DFT results

PET-OMat-S (machine-learned potential) predicts that BaAuGaSn₂ (I4mm) (remark: without LO-TO splitting) has a highest Γ-point phonon frequency of 170 1/cm. DD-RSH-CAM gives CsIrS2 (R-3m) a computed energy gap of 2.52 eV. Experimentally, CdSe (phase not stated) has a band gap of 1.74 eV (bulk, direct). SCAN gives CdSe (P4₂/mnm) a computed energy gap of 1.09 eV. PBEsol predicts that CsLiCdO₂ (P3m1) has a lowest zone-center optical phonon frequency (negative if imaginary) of 54.46 1/cm, a ⟨ε_∞⟩ of 4.522 and a direction-averaged n(0) of 2.126. rVV10 gives HgGeS (P3m1) (ε_biax = +2.4% in the (0001) plane) (remark: without LO-TO splitting) a highest Γ-point phonon frequency of 322 1/cm. MS-PBEl gives CaFeO4 (I41/a) (remark: doubtful: it includes the strain energy of another functional's geometry) a ΔE_f of -1.59 eV/atom. In experiments on unstrained MgGeP2 (sphalerite, F-43m), the band gap is 2.0 eV. HSE06 predicts that MgGeP2 (I-42d) (+2% biaxial strain in the (100) plane) has a computed energy gap of 2.17 eV. LDA predicts that TiTaMoRh (F-43m) has a ΔE_f of -0.47 eV/atom. r²SCAN predicts that ZnSiN2 (R-3m) has a V/N of 8.6 Å³ per atom. vdW-DF2 gives AuInGa₂ (P4/mmm) (using the AuInSn₂ cell parameters) a density of states within about 0.2 eV of the Fermi energy of 0.608 states/eV per atom. HSE06 predicts that ordered Sn₀.₁₂₅Ge₀.₁₂₅Si₀.₇₅ (Pmm2) (at p = 1 GPa) has a V/N of 21.8 Å³ per atom. PET-MAD-S 1.6+D3(BJ) (machine-learned potential) gives AsSeCl (P3m1) a lowest zone-center optical phonon frequency (negative if imaginary) of 95.00 1/cm.